Calculated properties

formula & case & theory & remark & formation energy with Fermi level at valence band top (charge +2) [eV] & formation energy with Fermi level at valence band top (charge 0) [eV] \\
\hline
greenockite (CdS) & interstitial Zn atom, in the growth that favours it most, with chemical potentials relative to the elements of -0.38 eV for Zn & r²SCAN+rVV10 with HSE06 band edges & a lower state may be missing; not checked against measurements & -1.24 & 2.43 \\